## zincblende GaP, substitutional hafnium impurity at the gallium site (Hf_{Ga}), charge -1, spin 1, about C3v symmetry, nucleus: P with 4 Ga at 2.35 to 2.36 Å, 5.98 Å from the atom with the most spin, mean of 6 alike
DD-PBE0 on HSE06 geometries results
remark: the isotropic part lacks core polarization
isotropic hfcc a(³¹P): 13.3 MHz
axial hyperfine parameter b of phosphorus-31 (with A∥ = a + 2b): 0.84 MHz